Calculated properties

formula	space group	case	functional	remark	lower end of the stable charge-state range [e]
zircon (ZrSiO₄)	-	Ti_Zr defect	r2SCAN with HSE06 band edges	the carriers may be the host's own; a charge may not be stable; this method missed its lab check	-2
beta-Si₃N₄	-	Asᵢ defect	HSE06	a lower state may be missing; a further charge may be stable; this method missed its lab check	-3
MgO	Fm-3m	interstitial Ar	HSE06	the carriers may be the host's own; a lower state may be missing; this method missed its lab check	0.00
anatase TiO₂	-	Ir_Ti defect	r2SCAN with HSE06 band edges	-	-1
ZnInGaO4	R3m	interstitial Au	r2SCAN with HSE06 band edges	a further charge may be stable; a lower state may be missing	1
cubic BAs	No. 216	Cl_As defect	r2SCAN with HSE06 band edges	a lower state may be missing	0.00
zincblende ZnTe	-	W_Zn defect	r2SCAN+rVV10 with HSE06 band edges	a further charge may be stable; a charge may not be stable	-2
tantalum nitride (Ta₃N₅)	No. 63	B_N defect, Wyckoff position 4c, coordinated by 4 Ta at an average distance of 2.14 Å	HSE06	a charge may not be stable; a further charge may be stable	-2
bixbyite Y₂O₃	-	Zr_Y defect, Wyckoff 8a site, 6-fold coordinated by O, mean neighbour distance 2.28 Å	DD-RSH-CAM	a lower state may be missing; the carriers may be the host's own; a charge may not be stable; a further charge may be stable; this method missed its lab check	-1
GeAsSe	No. 52	B_Se defect	DD-RSH-CAM	a charge may not be stable; a further charge may be stable	-3
ScAl7N8	Cm	Sb on Sc's site, an ordered alloy	r2SCAN with HSE06 band edges	a charge may not be stable	-2
In3AlAs4	P-43m	interstitial Ru, an ordered alloy	DD-RSH-CAM	a lower state may be missing; this method missed its lab check	0.00